Calculated properties

DFT (PBEsol) run on polar orthorhombic (Pca21) Hf0.5Zr0.5O2 with Sc on 3.12% of the cation sites and H on 1.56% of the anion sites, stress-free, one quasi-random Zr16Hf15ScO63H cell, uniform polarization reversal with the polar and spacer layers swapping roles (remark: not checked against measurements; another path to the same state is lower) finished: energy barrier to polarisation reversal, ΔEb = 102.1 meV per formula unit
r²SCAN+rVV10 run on polar o-ZrO2 with 6.25% of the cations replaced by Nd and 1.56% of the O sites left vacant as compensation, (001) layer under equibiaxial strain of -2%, one Zr30Nd2O63 special quasi-random cell, domain-wall-free switching with interchange of spacer and polar sublayers (remark: not checked against measurements) finished: energy barrier to polarisation reversal, ΔEb = 40.2 meV per formula unit, end-point energy difference of the switching path (final minus initial) at fixed dopant arrangement = 31.6 meV per formula unit, c-axis spontaneous polarization, half the polarization change on switching = 52.4 μC cm⁻²
DFT (PBEsol) run on polar orthorhombic (Pca21) ZrO2 with N on 3.12% of the anion sites and compensating vacancies on 1.56% of the O sites, (111) film at +2% biaxial strain, Zr32O61N2 cell, lowest unconstrained path found for polarization reversal in 32 formula units (remark: not checked against measurements; its saddle is one of uniform reversal) finished: energy barrier to polarisation reversal, ΔEb = 17.9 meV per formula unit
r2SCAN meta-GGA run on wurtzite Al0.67Sc0.33N in which Zn replaces 8.33% of the cations and O replaces 8.33% of the anions, zero external stress, single Al28Sc16Zn4N44O4 SQS cell, lowest-lying free (unconstrained) switching path found, 48-f.u. cell (remark: not checked against measurements) finished: energy barrier to polarisation reversal, ΔEb = 60.1 meV per formula unit
HSE06 on r²SCAN+rVV10 geometries run on polar o-HfO2 with 12.5% of the cations replaced by Sc and 3.12% of the O sites left vacant as compensation, (111) film, biaxial strain ε = 0%, one Hf28Sc4O62 quasirandom cell, lowest-lying unconstrained +P to −P path found, 32 f.u. (remark: not checked against measurements) finished: energy barrier to polarisation reversal, ΔEb = 34.4 meV per formula unit
r²SCAN+rVV10 run on polar o-HfO2 with 6.25% of the cations replaced by La and 1.56% of the O sites left vacant as compensation, film orientation (111), biaxial strain +1%, one Hf30La2O63 SQS, switching path: uniform, via tetragonal (remark: not checked against measurements) finished: energy barrier to polarisation reversal, ΔEb = 79.3 meV per formula unit, end-point energy difference of the switching path (final minus initial) at fixed dopant arrangement = 43.9 meV per formula unit, c-axis spontaneous polarization, half the polarization change on switching = 45.7 μC cm⁻², spontaneous polarization Ps perpendicular to the film plane = 26.3 μC cm⁻²
r²SCAN+rVV10 run on wurtzite Al0.67Sc0.33N in which Zn replaces 2.08% of the cations and O replaces 2.08% of the anions, zero stress, one Al31Sc16ZnN47O SQS supercell, coherent switching path through the planar layered-hexagonal structure (remark: not checked against measurements) finished: energy barrier to polarisation reversal, ΔEb = 80.8 meV per formula unit, end-point energy difference of the switching path (final minus initial) at fixed dopant arrangement = 6.2 meV per formula unit
HSE06 on r²SCAN+rVV10 geometries run on polar o-HfO2 with 6.25% of the cations replaced by Y and 1.56% of the O sites left vacant as compensation, film orientation (001), biaxial strain +1%, one Hf30Y2O63 SQS, switching path: uniform, via tetragonal (remark: not checked against measurements; the tetragonal structure is no minimum here, so the path may pass by others) finished: energy barrier to polarisation reversal, ΔEb = 68.0 meV per formula unit
r2SCAN meta-GGA run on polar orthorhombic (Pca21) Hf0.75Zr0.25O2 with Al on 6.25% of the cation sites and compensating vacancies on 1.56% of the O sites, stress-free, one quasi-random Hf23Zr7Al2O63 cell, lowest unconstrained path found for polarization reversal in 32 formula units (remark: not checked against measurements) finished: energy barrier to polarisation reversal, ΔEb = 29.6 meV per formula unit
r2SCAN meta-GGA run on wurtzite AlN with 12.5% Sr and 12.5% Sn on the cation sublattice, zero external stress, single Al36Sr6Sn6N48 SQS cell, lowest-lying free (unconstrained) switching path found, 48-f.u. cell (remark: not checked against measurements) finished: energy barrier to polarisation reversal, ΔEb = 64.2 meV per formula unit
DFT-LDA run on polar orthorhombic (Pca21) ZrO2 with Er on 6.25% of the cation sites and compensating vacancies on 1.56% of the O sites, (001) film at 0% biaxial strain, one quasi-random Zr30Er2O63 cell, uniform polarization reversal with oxygen crossing the cation planes, through Pbcm (remark: not checked against measurements) finished: energy barrier to polarisation reversal, ΔEb = 137.5 meV per formula unit, end-point energy difference of the switching path (final minus initial) at fixed dopant arrangement = 2.0 meV per formula unit, c-axis spontaneous polarization, half the polarization change on switching = 66.6 μC cm⁻²
DFT (PBEsol) run on wurtzite AlN with Zn on 8.33% of the cation sites and Hf on 8.33% of the cation sites, (0001) film at -1% biaxial strain, one quasi-random Al40Zn4Hf4N48 cell, lowest unconstrained path found for polarization reversal in 48 formula units (remark: not checked against measurements) finished: energy barrier to polarisation reversal, ΔEb = 87.4 meV per formula unit
DFT (PBEsol) run on In-doped wurtzite Zn0.67Mg0.33O with In on 4.17% of cation sites and charge-compensating vacancies on 2.08% of cation sites, zero external stress, single Zn29Mg16In2O48 SQS cell, lowest-lying free (unconstrained) switching path found, 48-f.u. cell (remark: not checked against measurements) finished: energy barrier to polarisation reversal, ΔEb = 32.4 meV per formula unit
r²SCAN+rVV10 run on Pca2₁ ZrO2 with Zn on 6.25% and W on 6.25% of the cation sites, zero stress, one Zr28Zn2W2O64 SQS supercell, coherent switching path through the t-phase (remark: not checked against measurements) finished: energy barrier to polarisation reversal, ΔEb = 26.0 meV per formula unit, end-point energy difference of the switching path (final minus initial) at fixed dopant arrangement = -3.0 meV per formula unit, c-axis spontaneous polarization, half the polarization change on switching = 52.2 μC cm⁻²
r2SCAN meta-GGA run on Al,H-codoped polar orthorhombic ZrO2 (Pca2₁) with Al on 3.12% of cation sites and H on 1.56% of anion sites, stress-free, one SQS (Zr31AlO63H), homogeneous switching, polar layers become spacers and spacers become polar (remark: not checked against measurements) finished: energy barrier to polarisation reversal, ΔEb = 38.6 meV per formula unit, end-point energy difference of the switching path (final minus initial) at fixed dopant arrangement = 15.8 meV per formula unit, c-axis spontaneous polarization, half the polarization change on switching = 48.1 μC cm⁻²
r²SCAN+rVV10 run on polar o-HfO2 with 6.25% of the cations replaced by Gd and 1.56% of the O sites left vacant as compensation, (111) thin film, in-plane biaxial strain +2%, one Hf30Gd2O63 quasirandom supercell, homogeneous ferroelectric switching along the Pbcm path in which O²⁻ penetrates the cation planes (remark: not checked against measurements) finished: energy barrier to polarisation reversal, ΔEb = 171.1 meV per formula unit, end-point energy difference of the switching path (final minus initial) at fixed dopant arrangement = -1.4 meV per formula unit, c-axis spontaneous polarization, half the polarization change on switching = 70.3 μC cm⁻², spontaneous polarization Ps perpendicular to the film plane = 40.0 μC cm⁻²
r2SCAN meta-GGA run on Pca2₁ HfO2 with Ca on 3.12% and Ta on 6.25% of the cation sites, zero stress, one Hf29Ta2CaO64 SQS supercell, coherent switching path through the t-phase (remark: not checked against measurements) finished: energy barrier to polarisation reversal, ΔEb = 73.6 meV per formula unit, end-point energy difference of the switching path (final minus initial) at fixed dopant arrangement = -4.1 meV per formula unit, c-axis spontaneous polarization, half the polarization change on switching = 52.0 μC cm⁻²
HSE06 on r²SCAN+rVV10 geometries run on polar orthorhombic (Pca21) Hf0.5Zr0.5O2 with Ba on 6.25% of the cation sites and Ta on 12.5% of the cation sites, stress-free, one quasi-random Hf13Zr13Ta4Ba2O64 cell, uniform polarization reversal with the polar and spacer layers swapping roles (remark: not checked against measurements; may be too low, as this method's own top may lie elsewhere; another path to the same state is lower) finished: energy barrier to polarisation reversal, ΔEb = 12.1 meV per formula unit
r2SCAN meta-GGA run on wz-AlN containing Mg and Hf at overall cation-site fractions of 25% and 25%, with both dopants limited to every other (0001) cation layer, Al24Mg12Hf12N48 cell at zero stress, uniform ferroelectric switching through the h-BN-like structure (remark: not checked against measurements) finished: energy barrier to polarisation reversal, ΔEb = 58.8 meV per formula unit, end-point energy difference of the switching path (final minus initial) at fixed dopant arrangement = 0.0 meV per formula unit, c-axis spontaneous polarization, half the polarization change on switching = 113.1 μC cm⁻²
r²SCAN+rVV10 run on wurtzite AlN with 4.17% In and 4.17% Gd on the cation sublattice, zero external stress, single Al44In2Gd2N48 SQS cell, lowest-lying free (unconstrained) switching path found, 48-f.u. cell (remark: not checked against measurements) finished: energy barrier to polarisation reversal, ΔEb = 82.6 meV per formula unit
HSE06 on r²SCAN+rVV10 geometries run on polar o-Hf0.5Zr0.5O2 with 3.12% of the cations replaced by Sr and 1.56% of the O sites left vacant as compensation, film orientation (111), biaxial strain -3%, one Zr16Hf15SrO63 SQS, switching path: uniform, via tetragonal (remark: not checked against measurements; the tetragonal structure is distorted) finished: energy barrier to polarisation reversal, ΔEb = 38.1 meV per formula unit
DFT (PBEsol) run on polar orthorhombic (Pca21) Hf0.5Zr0.5O2 with Ca on 3.12% of the cation sites and Ta on 6.25% of the cation sites, stress-free, one quasi-random Zr15Hf14Ta2CaO64 cell, uniform polarization reversal with oxygen crossing the cation planes, through Pbcm (remark: not checked against measurements) finished: energy barrier to polarisation reversal, ΔEb = 146.8 meV per formula unit, end-point energy difference of the switching path (final minus initial) at fixed dopant arrangement = -0.6 meV per formula unit, c-axis spontaneous polarization, half the polarization change on switching = 66.9 μC cm⁻²
r²SCAN+rVV10 run on wurtzite ZnO with 25% Na and 25% Al on the cation sublattice, zero external stress, single Zn24Na12Al12O48 SQS cell, lowest-lying free (unconstrained) switching path found, 48-f.u. cell (remark: not checked against measurements) finished: energy barrier to polarisation reversal, ΔEb = 23.8 meV per formula unit
DFT-LDA run on wurtzite ZnS with Cd on 4.17% of the cation sites, stress-free, one quasi-random Zn46Cd2S48 cell, uniform polarization reversal through the layered hexagonal structure (remark: not checked against measurements) finished: energy barrier to polarisation reversal, ΔEb = 354.7 meV per formula unit, end-point energy difference of the switching path (final minus initial) at fixed dopant arrangement = 0.0 meV per formula unit, c-axis spontaneous polarization, half the polarization change on switching = 65.6 μC cm⁻²
DFT (PBEsol) run on polar o-ZrO2 (Pca21) with 12.5% Al on the cation sublattice, 3.12% compensating vacancies on the O sublattice and sequential dopant filling of neighboring cation planes normal to the a axis, stress-free Zr28Al4O62 supercell, uniform polarization switching with interchange of the polar and nonpolar layers (remark: not checked against measurements; the polar phase is strongly distorted) finished: energy barrier to polarisation reversal, ΔEb = 42.0 meV per formula unit, end-point energy difference of the switching path (final minus initial) at fixed dopant arrangement = 38.3 meV per formula unit, c-axis spontaneous polarization, half the polarization change on switching = 36.1 μC cm⁻²
r2SCAN meta-GGA run on Al-doped wurtzite ZnO with Al on 12.5% of cation sites and charge-compensating vacancies on 6.25% of cation sites, zero external stress, single Zn39Al6O48 SQS cell, lowest-lying free (unconstrained) switching path found, 48-f.u. cell (remark: not checked against measurements) finished: energy barrier to polarisation reversal, ΔEb = 32.3 meV per formula unit
r²SCAN+rVV10 run on polar orthorhombic (Pca21) Hf0.5Zr0.5O2 with Y on 12.5% of the cation sites and Mo on 6.25% of the cation sites, stress-free, one quasi-random Hf13Zr13Y4Mo2O64 cell, uniform polarization reversal with oxygen crossing the cation planes, through Pbcm (remark: not checked against measurements) finished: energy barrier to polarisation reversal, ΔEb = 166.0 meV per formula unit, end-point energy difference of the switching path (final minus initial) at fixed dopant arrangement = 4.4 meV per formula unit, c-axis spontaneous polarization, half the polarization change on switching = 71.4 μC cm⁻²
DFT (PBEsol) run on wurtzite Al0.75Sc0.25N with 8.33% Ca and 8.33% Ti on the cation sublattice, zero stress, one Al28Sc12Ti4Ca4N48 SQS supercell, coherent switching path through the planar layered-hexagonal structure (remark: not checked against measurements) finished: energy barrier to polarisation reversal, ΔEb = 55.8 meV per formula unit, end-point energy difference of the switching path (final minus initial) at fixed dopant arrangement = 17.2 meV per formula unit, c-axis spontaneous polarization, half the polarization change on switching = 104.1 μC cm⁻²
HSE06 on r²SCAN+rVV10 geometries run on polar orthorhombic (Pca21) HfO2 with Nd on 6.25% of the cation sites and compensating vacancies on 1.56% of the O sites, (111) film at -2% biaxial strain, one quasi-random Hf30Nd2O63 cell, uniform polarization reversal with the polar and spacer layers swapping roles (remark: not checked against measurements) finished: energy barrier to polarisation reversal, ΔEb = 56.5 meV per formula unit
r2SCAN meta-GGA run on polar orthorhombic (Pca21) HfO2 with Sr on 6.25% of the cation sites and compensating vacancies on 3.12% of the O sites, (001) film at 0% biaxial strain, one quasi-random Hf30Sr2O62 cell, uniform polarization reversal with the polar and spacer layers swapping roles (remark: not checked against measurements) finished: energy barrier to polarisation reversal, ΔEb = 70.9 meV per formula unit, end-point energy difference of the switching path (final minus initial) at fixed dopant arrangement = 53.4 meV per formula unit, c-axis spontaneous polarization, half the polarization change on switching = 43.9 μC cm⁻²
r2SCAN meta-GGA run on Si-doped wurtzite AlN with Si on 6.25% of cation sites and charge-compensating vacancies on 2.08% of cation sites, (0001) epitaxial film, biaxial strain of +3%, alloy modelled by one Al44Si3N48 SQS, spatially uniform P reversal passing through hexagonal BN-like layers (remark: not checked against measurements) finished: energy barrier to polarisation reversal, ΔEb = 215.3 meV per formula unit, end-point energy difference of the switching path (final minus initial) at fixed dopant arrangement = -0.3 meV per formula unit, c-axis spontaneous polarization, half the polarization change on switching = 122.8 μC cm⁻²
DFT (PBEsol) run on Pca2₁ ZrO2 with Mg on 3.12% and Ta on 6.25% of the cation sites, zero stress, one Zr29Ta2MgO64 SQS supercell, coherent switching path through the t-phase (remark: not checked against measurements) finished: energy barrier to polarisation reversal, ΔEb = 39.2 meV per formula unit, end-point energy difference of the switching path (final minus initial) at fixed dopant arrangement = -0.9 meV per formula unit, c-axis spontaneous polarization, half the polarization change on switching = 54.2 μC cm⁻²